Calculations on Hf2Pd3Cu2 (space group C2/m) with r2SCAN yield an elastic constant (C46) of 0.0 GPa.
Calculations on the Mg-Pt-Zn compound Mg$_2$Pt$_2$Zn (space group Immm) with r2SCAN yield an elastic constant (C11) of 205 GPa, an elastic constant (C12) of 114 GPa, an elastic constant (C13) of 67.6 GPa, an elastic constant (C22) of 270 GPa, an elastic constant (C23) of 57.1 GPa and an elastic constant (C33) of 140 GPa.
With r2SCAN, we obtain for InSn5 (space group P-1) an elastic constant (C24) of -15.3 GPa, an elastic constant (C25) of 0.7 GPa, an elastic constant (C26) of 1.0 GPa, an elastic constant (C34) of -10.6 GPa, an elastic constant (C35) of 1.3 GPa and an elastic constant (C36) of 0.8 GPa.
Calculations on NaH$_2$PO$_4$·H$_2$O (space group Pna2$_1$) with r2SCAN yield an elastic constant (C11) of 64.8 GPa, an elastic constant (C12) of 27.3 GPa, an elastic constant (C13) of 20.1 GPa, an elastic constant (C22) of 68.3 GPa, an elastic constant (C23) of 23.5 GPa and an elastic constant (C33) of 48.0 GPa.
With r2SCAN, we obtain for the Au-Ga-Sn compound Au$_2$Ga$_2$Sn (space group P6$_3$/mmc) an elastic constant (C11) of 115 GPa, an elastic constant (C12) of 81.5 GPa, an elastic constant (C13) of 59.2 GPa, an elastic constant (C33) of 160 GPa and an elastic constant (C44) of 29.7 GPa.
Calculations on C10H14N2O8P2Zn2 (space group P21/c) with r²SCAN+rVV10 yield an elastic constant (C46) of 2.5 GPa.
Calculations on double perovskite Sr$_2$InReO$_6$ with r2SCAN yield an elastic constant (C46) of -1.0 GPa.
With r2SCAN, we obtain for ordered Mg$_{0.25}$Zn$_{0.75}$O (space group Pmn2$_1$) an elastic constant (C11) of 207 GPa, an elastic constant (C12) of 121 GPa, an elastic constant (C13) of 107 GPa, an elastic constant (C22) of 206 GPa, an elastic constant (C23) of 107 GPa and an elastic constant (C33) of 204 GPa.
Calculations on the Sc-Zr-Sn compound ScZr$_2$Sn (space group Cmcm) with r2SCAN yield an elastic constant (C11) of 115 GPa, an elastic constant (C12) of 48.1 GPa, an elastic constant (C13) of 69.5 GPa, an elastic constant (C22) of 188 GPa, an elastic constant (C23) of 46.3 GPa and an elastic constant (C33) of 117 GPa.
With r²SCAN+U, we obtain for AgFeF4 (space group Cmcm) an elastic constant (C11) of 198 GPa, an elastic constant (C12) of 42.1 GPa, an elastic constant (C13) of 40.2 GPa, an elastic constant (C22) of 64.8 GPa, an elastic constant (C23) of 39.8 GPa and an elastic constant (C33) of 166 GPa.
Calculations on Ca2Zn3Ge (space group Pmc21) with r2SCAN yield an elastic constant (C44) of 30.6 GPa, an elastic constant (C55) of 36.5 GPa and an elastic constant (C66) of 58.1 GPa.
With r²SCAN+rVV10, we obtain for C6H6AgLiN4 (space group P21/c) an elastic constant (C44) of 3.1 GPa, an elastic constant (C55) of 6.5 GPa, an elastic constant (C66) of 6.1 GPa, an elastic constant (C15) of 3.8 GPa, an elastic constant (C25) of 4.0 GPa and an elastic constant (C35) of -2.1 GPa.
With r²SCAN+rVV10, we obtain for ZrV2Te6 (space group C2/m) an elastic constant (C44) of 19.0 GPa, an elastic constant (C55) of 13.5 GPa, an elastic constant (C66) of 20.6 GPa, an elastic constant (C15) of -0.1 GPa, an elastic constant (C25) of 4.4 GPa and an elastic constant (C35) of 8.6 GPa.
Calculations on PdSnSe2 (space group Pmn21) with r2SCAN yield an elastic constant (C44) of 50.8 GPa, an elastic constant (C55) of 32.5 GPa and an elastic constant (C66) of 26.1 GPa.
With r2SCAN, we obtain for the Pd-Pt-Al compound PdPt$_3$Al$_4$ (space group R3) an elastic constant (C11) of 308 GPa, an elastic constant (C12) of 138 GPa, an elastic constant (C13) of 143 GPa, an elastic constant (C33) of 291 GPa, an elastic constant (C44) of 84.3 GPa and an elastic constant (C14) of 3.3 GPa.
Calculations on the Pd-Zn compound Pd$_8$Zn (space group I4/mmm) with r2SCAN yield an elastic constant (C11) of 262 GPa, an elastic constant (C12) of 114 GPa, an elastic constant (C13) of 165 GPa, an elastic constant (C33) of 215 GPa, an elastic constant (C44) of 77.8 GPa and an elastic constant (C66) of 27.1 GPa.